[rev-vdW-DF2] atomic Al adsorbed on Al/Ru-terminated RuAl(110): closest Al(ads)–Ru(surf) contact = 2.41 Å, shortest Al(adsorbate)–Al(surface) bond length = 2.84 Å